Computed values

1. V$_2$Os$_3$ (I4/mmm, No. 139): PET-OMat-S (machine-learned potential) cell volume per atom 14.1 Å³/atom
2. LuScIn$_4$S$_8$ (C2/m, No. 12): r²SCAN+SOC cell volume per atom 23.9 Å³/atom
3. Fe$_3$CoMn$_2$ (P4/mmm, No. 123): hybrid DFT (HSE06) (remark: doubtful: the cell isn't fully relaxed) magnetic moment per atom 3.18 μB per atom
4. MnFeIn2 (Fm-3m): hybrid DFT (HSE06) electronic density of states near the Fermi level (within about 0.2 eV) 0.343 states/eV per atom, spin polarization ratio near the Fermi energy -15.38 %, maximum site-projected spin moment 4.354 Bohr magnetons
5. CuGa$_3$As$_2$Se$_2$ (P-4m2, No. 115): DFT (PBEsol) min. optical phonon freq. at Γ (imag. as negative) 55.28 1/cm
6. LaInSe$_2$ (Pmn2$_1$, No. 31): DFT (PBEsol) compression modulus 59 GPa
7. ordered AlSnSe$_{1.5}$S$_{0.5}$ (Fmm2, No. 42), -3% uniaxial strain parallel to [010]: DFT (PBEsol) (remark: without LO-TO splitting) highest-frequency Γ mode without LO–TO splitting 439 1/cm
8. Na$_2$SrBr$_4$ (C2/m, No. 12): PBEsol+D3 cell volume per atom 30.5 Å³/atom
9. TiNb$_2$Ru$_3$ (P4/mmm, No. 123): r²SCAN+SOC electronic density of states near the Fermi level (within about 0.2 eV) 0.932 states/eV per atom
10. CaZrN$_2$ (R-3m, No. 166): DFT (PBEsol) min. optical phonon freq. at Γ (imag. as negative) 145.5 1/cm
11. CaPtN (P42/mmc), +1.5% biaxial strain in the (110) plane: DFT (r2SCAN) ε$_⊥$ (normal to the (110) plane) -1.442 %
12. SbAs$_3$S$_2$Se$_4$ (Cm, No. 8): HSE06+D3(BJ) cell volume per atom 22.4 Å³/atom
13. BaTeSeS (Pmm2): TPSS electronic density of states near the Fermi level (within about 0.4 eV) 0.183 states/eV per atom
14. TaAl4 (I4/m): MACE-MPA-0 (machine-learned potential) cell volume per atom 15.5 Å³/atom
15. Zn$_3$STe$_2$ (P6$_3$mc, No. 186): hybrid DFT (HSE06) electron band mass 0.18 m_0
16. MgCdZn$_4$Se$_4$STe (P1, No. 1): DFT (r2SCAN) electron band mass 0.15 m_0